DFT results

With MACE-MPA-0 (machine-learned potential), we obtain for monoclinic AlGa2BNP3 (space group Pm) a B0 of 75 GPa.
Calculations on monoclinic ordered Al0.75Ga0.25N (space group Pm) with PET-MAD-S 1.6 (machine-learned potential) yield a B0 of 194 GPa.
With Stillinger-Weber (force field), we obtain for orthorhombic ordered Cd0.4Hg0.6Se0.4Te0.6 (space group Imm2) a B0 of 46 GPa.
Calculations on tetragonal ordered In0.5Ga0.5N (space group P-4m2) with GFN1-xTB (tight binding) yield a B0 of 87 GPa.
Calculations on Hg4SnGeSe8 (space group C2) with PET-OMAD-S (machine-learned potential) yield a B0 of 31 GPa.
Calculations on tetragonal Ba2WTeO8 (space group I-4) with SevenNet-0 (machine-learned potential) yield a B0 of 54 GPa.
Calculations on monoclinic NaH3SeO5 (space group Cc) with MACE-MPA-0 (machine-learned potential) yield a B0 of 23 GPa.
With MACE-MPA-0 (machine-learned potential), we obtain for CoCu3 (space group Pm-3m) a B0 of 141 GPa.
With rigid-ion Morse (force field), we obtain for rhombohedral ordered Mg0.5Zn0.5Sn0.75Ge0.25O3 (space group R3) a B0 of 158 GPa.
Calculations on tetragonal B2AsN (space group P-4m2) with DFT (LDA) yield a B0 of 214 GPa.
Calculations on PbCdF4 (space group R-3m) with PET-MAD-S 1.6 (machine-learned potential) yield a B0 of 88 GPa.
With DFT-PBE, we obtain for MgGe2O5 (space group Cmcm) a B0 of 159 GPa.
Calculations on TiVSi4 (space group F222) with SevenNet-0 (machine-learned potential) yield a B0 of 168 GPa.
With MACE-MPA-0+D3(BJ) (machine-learned potential), we obtain for monoclinic ordered ZnSn0.5Ge0.5N2 (space group Pc) a B0 of 158 GPa.
Calculations on orthorhombic Fe2Co2PtNi (space group Amm2) with PET-OMat-S (machine-learned potential) yield a B0 of 167 GPa.
Calculations on CoPt2Ni (space group Pmmm) with MACE-MPA-0 (machine-learned potential) yield a B0 of 230 GPa.
With DFT-PBE, we obtain for Mg2CdZnO4 (space group P3m1) a B0 of 110 GPa.
With MACE-MPA-0 (machine-learned potential), we obtain for Ga2AlBi3 (space group I-4m2) a B0 of 45 GPa.
With DFT-PBE, we obtain for Al3GaAs4 (space group Pm-3m) a B0 of 80 GPa.
Calculations on rhombohedral Au6Cu (space group R-3m) with PET-MAD-S 1.6 (machine-learned potential) yield a B0 of 123 GPa.
Calculations on TiWN (space group P3m1) with DFT-PBEsol yield a B0 of 274 GPa.
Calculations on tetragonal Fe2Co3Ga (space group P4/mmm) with PET-OMat-S (machine-learned potential) yield a B0 of 174 GPa.
Calculations on trigonal Co2Cu (space group P-3m1) with MEAM (force field) yield a B0 of 193 GPa.
With DFT (LDA), we obtain for hexagonal Ca3Ag3As2P (space group P-62m) a B0 of 80 GPa.
With rVV10, we obtain for trigonal ScSn2SbTe5 (space group P3m1) a B0 of 39 GPa.
With PET-MAD-S 1.6 (machine-learned potential), we obtain for GaBP2 (space group Pmc21) a B0 of 115 GPa.
With DFT-PBEsol, we obtain for monoclinic ordered Cd0.75Zn0.25Se (space group Cm) a B0 of 53 GPa.
With GFN1-xTB (tight binding), we obtain for monoclinic SnPbSi4Ge6 (space group C2) a B0 of 69 GPa.
With PBE+D3(BJ), we obtain for rhombohedral BiSbTe2Se (space group R3m) a B0 of 40 GPa.
With DFT-PBE, we obtain for orthorhombic RuSeTe (space group Pmn21) a B0 of 117 GPa.
With PBE+D3(BJ), we obtain for monoclinic ZrSnS4 (space group P2/m) a B0 of 34 GPa.
With r2SCAN+D3(BJ)-ATM, we obtain for orthorhombic ordered InSe0.5S0.5 (space group Pmn21) a B0 of 30 GPa.